{"formula": "Mg2V2Zr", "sg": "I4/mmm", "xc": "PBEsol", "remark": "not the ground state; doubtful", "frequency of the lowest Γ-point optical mode (negative values denote imaginary frequencies) [cm^-1]": 81.27}